First-principles data

ZnCu₂GeSe₄ (space group I4̄)
functional: r²SCAN
ΔE_f: -0.44 eV atom⁻¹

NaLi2Al3F12 (space group C2/c)
functional: r2SCAN+rVV10
ΔE_f: -3.62 eV atom⁻¹

TaAcRa₂O₆ (space group C2/m)
functional: r²SCAN
ΔE_f: -3.27 eV atom⁻¹

Sn3F8 (space group P21/c)
functional: rev-vdW-DF2
ΔE_f: -2.46 eV atom⁻¹

YbSbN2 (space group R-3m)
functional: GGA-PBE
ΔE_f: -0.14 eV atom⁻¹

TlPbTe2Cl2 (space group P4mm)
functional: r2SCAN+rVV10
ΔE_f: -0.81 eV atom⁻¹

Ni₂ZrGe₂ (space group I4/mmm)
functional: GGA-PBE
ΔE_f: -0.56 eV atom⁻¹

Mo₂WTe₆ (space group P6̄m2)
functional: HSE06+D3
ΔE_f: -0.20 eV atom⁻¹